Calculated properties

r²SCAN with HSE06's shift predicts that amorphous Ge20Si13Te67 (remark: a learned potential made the glass) has a real part of the refractive index at 1550 nm of 3.723.
r²SCAN with HSE06's shift gives amorphous indium-selenium-sulfur (16 at.% In, 73 at.% Se and 11 at.% S) (remark: a learned potential made the glass) a real part of the refractive index at 1550 nm of 2.807.
r²SCAN with HSE06's shift predicts that amorphous arsenic-selenium (5 at.% As and 95 at.% Se) (remark: a learned potential made the glass) has a real part of the refractive index at 1550 nm of 2.645.
r²SCAN with HSE06's shift predicts that amorphous Ge38S36Te26 (remark: a learned potential made the glass) has a real part of the refractive index at 1550 nm of 3.114.
r²SCAN with HSE06's shift gives amorphous silicon-antimony-tellurium (6 at.% Si, 25 at.% Sb and 69 at.% Te) (remark: a learned potential made the glass) a real part of the refractive index at 1550 nm of 4.653.
r²SCAN with HSE06's shift gives amorphous germanium-tellurium-selenium (18 at.% Ge, 12 at.% Te and 70 at.% Se) (remark: a learned potential made the glass) a real part of the refractive index at 1550 nm of 2.716.
r²SCAN with HSE06's shift gives amorphous Sb29Ge14Te57 (remark: a learned potential made the glass) a real part of the refractive index at 1550 nm of 4.825.
r²SCAN with HSE06's shift gives amorphous antimony-selenium (6 at.% Sb and 94 at.% Se) (remark: a learned potential made the glass) a real part of the refractive index at 1550 nm of 2.810.
r²SCAN with HSE06's shift gives amorphous Sb42Se35Te23 (remark: a learned potential made the glass) a real part of the refractive index at 1550 nm of 4.183.
r²SCAN with HSE06's shift predicts that amorphous Ge30Ga7Te63 (remark: a learned potential made the glass) has a real part of the refractive index at 1550 nm of 3.968.
r²SCAN with HSE06's shift gives amorphous germanium-arsenic-selenium (5 at.% Ge, 11 at.% As and 84 at.% Se) (remark: a learned potential made the glass) a real part of the refractive index at 1550 nm of 2.714.
r²SCAN with HSE06's shift gives amorphous Sb56Te28Se16 (remark: a learned potential made the glass) a real part of the refractive index at 1550 nm of 5.235.
r²SCAN with HSE06's shift predicts that amorphous arsenic-selenium (29 at.% As and 71 at.% Se) (remark: a learned potential made the glass) has a real part of the refractive index at 1550 nm of 2.758.
r²SCAN with HSE06's shift gives amorphous germanium-antimony-tellurium (10 at.% Ge, 17 at.% Sb and 73 at.% Te) (remark: a learned potential made the glass) a real part of the refractive index at 1550 nm of 4.987.
r²SCAN with HSE06's shift gives amorphous antimony-tellurium (31 at.% Sb and 69 at.% Te) (remark: a learned potential made the glass) a real part of the refractive index at 1550 nm of 5.055.
r²SCAN with HSE06's shift gives amorphous germanium-selenium-sulfur (27 at.% Ge, 14 at.% Se and 59 at.% S) (remark: a learned potential made the glass) a real part of the refractive index at 1550 nm of 2.157.